[PBEsol on HSE06 geometries] monoclinic ZrO2, scandium–hydrogen defect pair (Sc_Zr–H_i), charge -1, spin 1/2, about C1 symmetry, nucleus: Zr with 7 O at 2.04 to 2.29 Å, 3.39 Å from the atom with the most spin (remark: hardly checked against measurements for such a metal; this charge is never the stable one; the orbital term is left out, and may be large; the isotropic part lacks core polarization): ⁹¹Zr anisotropic hyperfine coupling constant b (A∥ = a + 2b) = -2.12 MHz